Relaxed structures from a DFT study of the reaction O-H* + GeCl4 → O-GeCl3* + HCl (first ligand exchange) on hydroxylated monoclinic HfO2(-111), with 2.3 terminal OH and 2.3 bridging OH per nm²

They can include metastable forms, forms that only their symmetry keeps from distorting, and reference structures, such as a clean host or a free molecule. Many lattices were held, and may come from another functional. Learned potentials proposed many of the starting structures, and made any amorphous part.

A slab (4 Cl, 1 Ge, 12 H, 36 Hf and 78 O atoms), relaxed in r2SCAN+rVV10 with the first 45 atoms held:
131
Lattice="11.8704 0 0 -4.9449 11.0328 0 0 0 27.5" pbc="T T F"
H 5.751 0.775 6.004
H 0.148 4.439 6
H 6.411 8.122 6.001
O 6.536 0.742 6.556
O 0.933 4.409 6.553
O 7.196 8.091 6.554
H 7.313 2.317 6.789
H 1.708 5.995 6.787
H -3.897 9.674 6.787
O 7.827 3.063 7.194
O 2.221 6.74 7.193
O -3.384 10.418 7.194
O 10.59 0.437 7.717
O 4.985 4.115 7.717
O -0.62 7.793 7.717
O 4.18 0.523 7.891
O -1.425 4.201 7.891
O 4.84 7.878 7.891
O 1.743 1.992 8.309
Hf 9.5 2.307 8.263
O 8.008 5.67 8.308
Hf 3.895 5.984 8.263
O 2.403 9.348 8.307
Hf -1.71 9.662 8.263
Hf 6.26 0.164 8.485
O 8.253 0.694 8.528
Hf 3.756 2.563 8.468
Hf 0.655 3.841 8.484
O 2.648 4.372 8.528
Hf -1.849 6.241 8.467
Hf 6.92 7.519 8.484
O -2.957 8.05 8.527
Hf 4.416 9.918 8.467
Hf 0.508 0.409 8.787
Hf 6.774 4.087 8.787
Hf 1.168 7.764 8.787
O 5.817 2.116 9.188
O 0.213 5.793 9.187
O 6.478 9.47 9.187
O -0.556 2.245 9.378
O 5.71 5.923 9.378
O 0.104 9.6 9.378
O 8.502 3.201 9.728
O 2.897 6.879 9.728
O -2.708 10.556 9.728
O 3.7 2.769 10.438
O -1.906 6.444 10.434
O 4.361 10.123 10.434
O 6.609 0.154 10.784
O 1.008 3.827 10.786
O 7.272 7.506 10.783
O 0.206 0.298 10.937
O 6.472 3.975 10.939
O 0.865 7.654 10.938
Hf 5.487 1.982 11.3
Hf -0.114 5.656 11.293
Hf 6.152 9.335 11.292
Hf -0.269 2.278 11.538
Hf 5.997 5.956 11.541
Hf 0.389 9.637 11.55
O 4.222 0.413 11.612
O -1.382 4.091 11.615
O 4.885 7.769 11.614
O 9.62 1.685 11.672
O 4.021 5.36 11.679
Hf 2.906 7.174 11.748
O -1.587 9.037 11.677
Hf 8.509 3.494 11.752
Hf -2.697 10.848 11.753
Hf 8.357 0.12 11.981
Hf 2.759 3.792 11.991
Hf -2.851 7.472 11.984
O 2.425 9.157 12.342
O 1.766 1.793 12.353
O 8.035 5.475 12.351
O 7.231 1.949 12.512
O 1.633 5.627 12.502
O -3.973 9.306 12.504
O -1.058 6.686 12.839
O 5.209 10.367 12.838
O 4.546 2.998 12.859
O -0.287 2.532 13.567
O 5.993 6.218 13.57
O 0.374 9.901 13.584
O 8.792 3.527 13.918
O 3.194 7.212 13.907
O -2.403 10.877 13.928
O 2.419 3.659 14.084
O -3.179 7.336 14.083
O 3.086 11.015 14.077
Hf 1.458 1.683 14.5
Hf 7.729 5.362 14.505
Hf 2.13 9.041 14.491
O -0.017 5.072 14.729
O 6.257 8.753 14.728
O 5.582 1.396 14.79
Hf 7.581 1.927 14.8
Hf 4.478 3.217 14.837
Hf 1.98 5.614 14.783
Hf -1.115 6.888 14.804
Hf -3.62 9.285 14.797
Hf 5.152 10.569 14.802
O 0.239 0.095 15.002
Hf -1.268 3.472 15.024
O 6.505 3.774 15
Hf 5.002 7.156 15.022
O 0.899 7.448 14.987
Hf -0.606 10.821 15.076
O 9.657 1.573 15.398
O 4.05 5.267 15.375
O -1.548 8.915 15.412
O 3.231 1.669 15.569
O -2.347 5.339 15.569
O 3.929 9.018 15.559
O 0.405 2.724 16.083
O 6.671 6.394 16.095
O 1.127 10.044 16.068
H 0.927 3.482 16.468
H 7.188 7.147 16.493
H 1.635 10.791 16.485
O 7.332 1.31 16.736
O 1.699 5.011 16.713
O 7.956 8.694 16.727
H 8.153 1.258 17.235
H 2.497 4.957 17.247
H -3.119 8.65 17.266
Cl 4.899 3.353 17.806
Cl -0.893 10.931 18.084
Ge 3.82 1.866 18.891
Cl 1.781 2.355 18.985
Cl 4.651 1.809 20.835

A slab (4 Cl, 1 Ge, 12 H, 36 Hf and 78 O atoms), relaxed in r2SCAN+rVV10 with the first 45 atoms held:
131
Lattice="11.8704 0 0 -4.9449 11.0328 0 0 0 27.5" pbc="T T F"
H 5.751 0.775 6.004
H 0.148 4.439 6
H 6.411 8.122 6.001
O 6.536 0.742 6.556
O 0.933 4.409 6.553
O 7.196 8.091 6.554
H 7.313 2.317 6.789
H 1.708 5.995 6.787
H -3.897 9.674 6.787
O 7.827 3.063 7.194
O 2.221 6.74 7.193
O -3.384 10.418 7.194
O 10.59 0.437 7.717
O 4.985 4.115 7.717
O -0.62 7.793 7.717
O 4.18 0.523 7.891
O -1.425 4.201 7.891
O 4.84 7.878 7.891
O 1.743 1.992 8.309
Hf 9.5 2.307 8.263
O 8.008 5.67 8.308
Hf 3.895 5.984 8.263
O 2.403 9.348 8.307
Hf -1.71 9.662 8.263
Hf 6.26 0.164 8.485
O 8.253 0.694 8.528
Hf 3.756 2.563 8.468
Hf 0.655 3.841 8.484
O 2.648 4.372 8.528
Hf -1.849 6.241 8.467
Hf 6.92 7.519 8.484
O -2.957 8.05 8.527
Hf 4.416 9.918 8.467
Hf 0.508 0.409 8.787
Hf 6.774 4.087 8.787
Hf 1.168 7.764 8.787
O 5.817 2.115 9.188
O 0.213 5.793 9.187
O 6.478 9.47 9.187
O -0.555 2.245 9.378
O 5.71 5.923 9.378
O 0.105 9.6 9.378
O 8.502 3.201 9.728
O 2.897 6.879 9.728
O -2.708 10.556 9.728
O 3.707 2.768 10.433
O -1.896 6.476 10.434
O 4.366 10.137 10.431
O 6.613 0.16 10.802
O 1.012 3.817 10.789
O 7.286 7.532 10.781
O 6.47 3.977 10.944
O 0.857 7.661 10.939
O 0.207 0.296 10.952
Hf 5.495 1.982 11.288
Hf -0.112 5.658 11.29
Hf 6.159 9.333 11.275
O -1.388 4.09 11.534
Hf 5.994 5.977 11.525
O 4.873 7.764 11.54
O 4.221 0.414 11.596
Hf -0.282 2.287 11.584
Hf 0.384 9.645 11.583
O 9.62 1.667 11.695
Hf 8.521 3.507 11.73
O 4.034 5.351 11.711
Hf 2.899 7.169 11.75
O -1.584 9.045 11.701
Hf -2.693 10.855 11.766
Hf 8.355 0.104 11.993
Hf 2.748 3.797 11.975
Hf -2.838 7.484 11.991
O 8.038 5.508 12.311
O 2.407 9.149 12.336
O 1.769 1.785 12.372
O 7.238 1.953 12.545
O 1.621 5.633 12.488
O -3.982 9.322 12.547
O 4.532 2.933 12.846
O 5.167 10.244 12.841
O -1.064 6.65 12.857
O 6.044 6.379 13.541
O -0.284 2.626 13.594
O 0.362 9.951 13.64
O 8.877 3.557 13.805
O 3.217 7.187 13.897
O 2.428 3.712 14.046
O -2.319 10.834 13.988
O -3.118 7.418 14.107
O 3.046 11.002 14.085
Hf 7.763 5.388 14.426
Hf 1.431 1.736 14.492
Hf 2.138 9.027 14.473
Hf 7.704 2.024 14.719
O 6.511 3.824 14.714
O 0.228 0.114 14.827
Hf 4.509 3.288 14.782
O -0.025 5.05 14.843
Hf 1.969 5.597 14.813
Hf -1.08 6.834 14.836
Hf -3.599 9.354 14.787
Hf 5.147 10.514 14.781
O 0.907 7.433 14.941
Hf 5.011 7.141 15.048
O 6.35 8.753 15.014
O 5.736 1.492 15.101
O 9.716 1.429 15.165
Hf -1.373 3.447 15.18
Hf -0.523 10.982 15.189
O 3.279 1.769 15.428
O 4.082 5.266 15.391
O -2.355 5.353 15.471
O 3.933 8.956 15.542
O -1.626 8.832 15.77
O 0.399 2.677 16.117
O 6.647 6.226 16.061
O 1.182 9.984 16.059
O 8.586 3.049 16.408
H 0.917 3.42 16.532
O 1.756 4.964 16.724
H 7.21 6.647 16.742
H 8.163 3.786 16.864
H 1.042 9.496 16.89
O -3.552 9.684 16.907
H 2.526 4.934 17.3
H -4.164 10.086 17.535
Cl 3.955 0.075 17.682
Ge -1.986 8.915 17.703
Cl -2.97 6.893 17.907
Cl 0.015 7.982 18.152
Cl -2.647 9.468 19.746

A slab (3 Cl, 1 Ge, 11 H, 36 Hf and 78 O atoms), relaxed in r2SCAN+rVV10 with the first 45 atoms held:
129
Lattice="11.8704 0 0 -4.9449 11.0328 0 0 0 27.5" pbc="T T F"
H 5.751 0.775 6.004
H 0.148 4.439 6
H 6.411 8.122 6.001
O 6.536 0.742 6.556
O 0.933 4.409 6.553
O 7.196 8.091 6.554
H 7.313 2.317 6.789
H 1.708 5.995 6.787
H -3.897 9.674 6.787
O 7.827 3.063 7.194
O 2.221 6.74 7.193
O -3.384 10.418 7.194
O 10.59 0.437 7.717
O 4.985 4.115 7.717
O -0.62 7.793 7.717
O 4.18 0.523 7.891
O -1.425 4.201 7.891
O 4.84 7.878 7.891
O 1.743 1.992 8.309
Hf 9.5 2.307 8.263
O 8.008 5.67 8.308
Hf 3.895 5.984 8.263
O 2.403 9.348 8.307
Hf -1.71 9.662 8.263
Hf 6.26 0.164 8.485
O 8.253 0.694 8.528
Hf 3.756 2.563 8.468
Hf 0.655 3.841 8.484
O 2.648 4.372 8.528
Hf -1.849 6.241 8.467
Hf 6.92 7.519 8.484
O -2.957 8.05 8.527
Hf 4.416 9.918 8.467
Hf 0.508 0.409 8.787
Hf 6.774 4.087 8.787
Hf 1.168 7.764 8.787
O 5.817 2.115 9.188
O 0.213 5.793 9.187
O 6.478 9.47 9.187
O -0.555 2.245 9.378
O 5.71 5.923 9.378
O 0.105 9.6 9.378
O 8.502 3.201 9.728
O 2.897 6.879 9.728
O -2.708 10.556 9.728
O 3.697 2.757 10.431
O -1.907 6.444 10.436
O 4.36 10.12 10.434
O 6.604 0.145 10.785
O 1.006 3.821 10.782
O 7.278 7.509 10.792
O 0.209 0.293 10.939
O 6.475 3.981 10.936
O 0.864 7.659 10.94
Hf 5.492 1.978 11.289
Hf -0.117 5.658 11.297
Hf 6.151 9.334 11.291
Hf -0.269 2.275 11.537
Hf 5.997 5.962 11.538
O 4.224 0.412 11.629
O -1.381 4.085 11.61
O 4.883 7.773 11.605
Hf 0.384 9.635 11.576
O 9.624 1.679 11.667
Hf 8.511 3.491 11.75
O 4.02 5.368 11.668
Hf 2.901 7.18 11.748
O -1.592 9.033 11.679
Hf -2.691 10.846 11.754
Hf 8.356 0.12 11.978
Hf 2.756 3.804 11.967
Hf -2.834 7.458 11.998
O 1.775 1.784 12.356
O 8.036 5.474 12.359
O 2.412 9.163 12.354
O 7.231 1.945 12.493
O 1.633 5.634 12.488
O -3.975 9.305 12.519
O 4.556 3.024 12.824
O 5.204 10.357 12.842
O -1.056 6.661 12.852
O -0.28 2.529 13.563
O 5.993 6.236 13.569
O 0.324 9.862 13.625
O 8.794 3.494 13.898
O 3.208 7.203 13.902
O 2.421 3.682 14.047
O -2.385 10.855 13.962
O -3.137 7.35 14.109
O 3.085 11.023 14.073
Hf 1.467 1.693 14.496
Hf 7.729 5.35 14.493
Hf 2.108 9.04 14.494
O 5.593 1.415 14.742
O -0.008 5.048 14.737
Hf 7.592 1.929 14.8
Hf 4.492 3.255 14.781
Hf 1.991 5.608 14.782
O 6.251 8.76 14.751
Hf -3.665 9.3 14.754
Hf 5.13 10.573 14.806
Hf -1.091 6.815 14.856
O 0.907 7.433 14.943
O 0.23 0.101 14.982
Hf -1.27 3.442 15.031
O 6.511 3.78 14.985
Hf 4.993 7.154 15.032
Hf -0.588 10.909 15.132
O 9.661 1.562 15.403
O 4.06 5.264 15.389
O 3.263 1.749 15.505
O -2.361 5.266 15.526
O -1.571 8.918 15.582
O 3.922 9.013 15.554
O 0.423 2.709 16.077
O 6.681 6.384 16.085
O 1.149 10.073 16.06
H 0.938 3.464 16.481
H 7.198 7.094 16.53
H 1.648 10.792 16.527
O 7.305 1.368 16.729
O 1.707 4.989 16.698
O -3.793 8.701 16.723
H 8.068 1.367 17.315
H 2.469 4.964 17.283
Ge -2.208 8.758 17.463
Cl -0.839 6.999 17.593
Cl -1.343 10.826 17.718
Cl -2.794 8.622 19.563

A slab (3 Cl, 1 Ge, 11 H, 36 Hf and 78 O atoms), relaxed in r2SCAN+rVV10 with the first 45 atoms held:
129
Lattice="11.8704 0 0 -4.9449 11.0328 0 0 0 27.5" pbc="T T F"
H 5.751 0.775 6.004
H 0.148 4.439 6
H 6.411 8.122 6.001
O 6.536 0.742 6.556
O 0.933 4.409 6.553
O 7.196 8.091 6.554
H 7.313 2.317 6.789
H 1.708 5.995 6.787
H -3.897 9.674 6.787
O 7.827 3.063 7.194
O 2.221 6.74 7.193
O -3.384 10.418 7.194
O 10.59 0.437 7.717
O 4.985 4.115 7.717
O -0.62 7.793 7.717
O 4.18 0.523 7.891
O -1.425 4.201 7.891
O 4.84 7.878 7.891
O 1.743 1.992 8.309
Hf 9.5 2.307 8.263
O 8.008 5.67 8.308
Hf 3.895 5.984 8.263
O 2.403 9.348 8.307
Hf -1.71 9.662 8.263
Hf 6.26 0.164 8.485
O 8.253 0.694 8.528
Hf 3.756 2.563 8.468
Hf 0.655 3.841 8.484
O 2.648 4.372 8.528
Hf -1.849 6.241 8.467
Hf 6.92 7.519 8.484
O -2.957 8.05 8.527
Hf 4.416 9.918 8.467
Hf 0.508 0.409 8.787
Hf 6.774 4.087 8.787
Hf 1.168 7.764 8.787
O 5.817 2.115 9.188
O 0.213 5.793 9.187
O 6.478 9.47 9.187
O -0.555 2.245 9.378
O 5.71 5.923 9.378
O 0.105 9.6 9.378
O 8.502 3.201 9.728
O 2.897 6.879 9.728
O -2.708 10.556 9.728
O 3.697 2.763 10.433
O -1.906 6.445 10.436
O 4.36 10.123 10.433
O 6.604 0.147 10.785
O 1.008 3.821 10.784
O 7.279 7.509 10.791
O 0.211 0.294 10.939
O 6.474 3.982 10.937
O 0.864 7.66 10.94
Hf 5.49 1.98 11.289
Hf -0.114 5.657 11.297
Hf 6.15 9.334 11.291
Hf -0.268 2.275 11.536
Hf 5.997 5.965 11.539
O 4.224 0.412 11.628
O -1.379 4.084 11.607
O 4.881 7.774 11.599
Hf 0.385 9.636 11.576
O 9.626 1.679 11.667
Hf 8.512 3.491 11.749
O 4.021 5.37 11.677
Hf 2.9 7.181 11.749
O -1.59 9.031 11.679
Hf -2.69 10.843 11.752
Hf 8.356 0.122 11.976
Hf 2.754 3.808 11.977
Hf -2.835 7.458 11.997
O 1.779 1.783 12.356
O 8.041 5.474 12.358
O 2.412 9.167 12.353
O 7.231 1.946 12.492
O 1.632 5.636 12.489
O -3.975 9.304 12.517
O 4.55 3.019 12.827
O 5.204 10.357 12.841
O -1.056 6.654 12.852
O -0.274 2.534 13.565
O 6.011 6.265 13.563
O 0.324 9.862 13.625
O 8.804 3.494 13.894
O 3.205 7.218 13.907
O -2.381 10.849 13.96
O 2.407 3.68 14.064
O -3.128 7.358 14.112
O 3.089 11.026 14.073
Hf 1.477 1.688 14.487
Hf 7.73 5.353 14.491
Hf 2.111 9.043 14.495
O 5.602 1.412 14.743
O 6.251 8.765 14.75
Hf 7.598 1.93 14.801
Hf 4.496 3.254 14.783
O -0.005 5.052 14.764
Hf 2.008 5.618 14.802
Hf -3.67 9.304 14.752
Hf 5.132 10.575 14.806
Hf -1.089 6.817 14.852
O 0.902 7.439 14.941
O 0.231 0.107 14.977
Hf -1.27 3.446 15.025
O 6.52 3.779 14.975
Hf 4.994 7.154 15.034
Hf -0.58 10.914 15.132
O 4.092 5.25 15.312
O 9.669 1.568 15.407
O 3.265 1.74 15.5
O 9.508 5.266 15.523
O -1.568 8.923 15.606
O 3.926 9.019 15.555
O 0.437 2.707 16.088
O 6.684 6.386 16.083
O 1.152 10.073 16.064
H 0.98 3.407 16.509
H 7.196 7.09 16.539
H 1.651 10.791 16.53
O 7.314 1.368 16.728
O -3.803 8.736 16.731
O 1.863 5.208 16.756
H 8.074 1.367 17.317
H 1.164 5.546 17.322
Ge -2.216 8.806 17.461
Cl -0.891 6.98 17.61
Cl -1.326 10.855 17.724
Cl -2.779 8.664 19.565

A slab (3 Cl, 1 Ge, 11 H, 36 Hf and 78 O atoms), relaxed in r2SCAN+rVV10 with the first 45 atoms held:
129
Lattice="11.8704 0 0 -4.9449 11.0328 0 0 0 27.5" pbc="T T F"
H 5.751 0.775 6.004
H 0.148 4.439 6
H 6.411 8.122 6.001
O 6.536 0.742 6.556
O 0.933 4.409 6.553
O 7.196 8.091 6.554
H 7.313 2.317 6.789
H 1.708 5.995 6.787
H -3.897 9.674 6.787
O 7.827 3.063 7.194
O 2.221 6.74 7.193
O -3.384 10.418 7.194
O 10.59 0.437 7.717
O 4.985 4.115 7.717
O -0.62 7.793 7.717
O 4.18 0.523 7.891
O -1.425 4.201 7.891
O 4.84 7.878 7.891
O 1.743 1.992 8.309
Hf 9.5 2.307 8.263
O 8.008 5.67 8.308
Hf 3.895 5.984 8.263
O 2.403 9.348 8.307
Hf -1.71 9.662 8.263
Hf 6.26 0.164 8.485
O 8.253 0.694 8.528
Hf 3.756 2.563 8.468
Hf 0.655 3.841 8.484
O 2.648 4.372 8.528
Hf -1.849 6.241 8.467
Hf 6.92 7.519 8.484
O -2.957 8.05 8.527
Hf 4.416 9.918 8.467
Hf 0.508 0.409 8.787
Hf 6.774 4.087 8.787
Hf 1.168 7.764 8.787
O 5.817 2.115 9.188
O 0.213 5.793 9.187
O 6.478 9.47 9.187
O -0.555 2.245 9.378
O 5.71 5.923 9.378
O 0.105 9.6 9.378
O 8.502 3.201 9.728
O 2.897 6.879 9.728
O -2.708 10.556 9.728
O 3.711 2.793 10.429
O -1.909 6.454 10.435
O 4.373 10.131 10.441
O 6.619 0.146 10.792
O 1.009 3.843 10.773
O 7.284 7.525 10.804
O 0.202 0.288 10.948
O 6.47 3.981 10.94
O 0.862 7.661 10.943
Hf 5.493 1.981 11.292
Hf -0.112 5.656 11.28
Hf 6.157 9.337 11.295
O 4.218 0.416 11.549
Hf -0.268 2.287 11.531
O -1.388 4.084 11.581
Hf 5.996 5.971 11.553
O 4.88 7.771 11.571
Hf 0.375 9.647 11.586
O 9.633 1.66 11.702
Hf 8.512 3.476 11.748
O 4.037 5.377 11.718
O -1.601 9.037 11.689
Hf -2.692 10.869 11.738
Hf 2.9 7.19 11.754
Hf 8.352 0.102 11.993
Hf 2.763 3.809 11.972
Hf -2.848 7.47 12.009
O 1.768 1.826 12.306
O 8.027 5.458 12.344
O 2.408 9.16 12.362
O 7.23 1.943 12.505
O 1.634 5.643 12.497
O -3.971 9.315 12.577
O 4.542 2.98 12.842
O -1.079 6.64 12.833
O 5.193 10.259 12.885
O -0.263 2.581 13.551
O 6.048 6.372 13.593
O 0.362 9.953 13.613
O -2.345 10.953 13.834
O 8.818 3.51 13.904
O 3.218 7.238 13.916
O 2.442 3.687 14.058
O -3.219 7.308 14.115
O 3.084 11.031 14.082
Hf 1.493 1.724 14.454
Hf 7.775 5.343 14.46
Hf 2.073 9.075 14.508
Hf -3.521 9.379 14.749
O 0.24 0.141 14.822
O 5.562 1.394 14.838
Hf 7.56 1.911 14.799
Hf 4.496 3.222 14.814
O 0.019 5.038 14.753
Hf 2.005 5.621 14.791
Hf -1.103 6.831 14.789
Hf 5.173 10.592 14.83
O 6.519 3.775 14.916
Hf -1.248 3.449 15.039
O 0.914 7.433 14.987
Hf 4.984 7.212 15.055
O -1.502 8.795 15.156
O 6.398 8.795 15.168
Hf -0.723 10.83 15.192
O 9.679 1.556 15.408
O 4.092 5.302 15.356
O 3.921 9.051 15.517
O 3.238 1.751 15.566
O -2.345 5.284 15.574
O 0.433 2.681 16.09
O 1.045 10.057 16.134
O 6.659 6.193 16.151
O -2.595 10.412 16.437
H 0.96 3.433 16.479
H 1.565 10.799 16.534
O 7.354 1.351 16.744
O 1.751 4.975 16.706
H 1.914 0.132 16.854
H 8.178 1.295 17.237
H 2.536 4.941 17.261
Ge 6.088 5.575 17.656
Cl 5.19 3.631 17.801
Cl 4.545 7.037 18.067
Cl 7.594 5.642 19.134
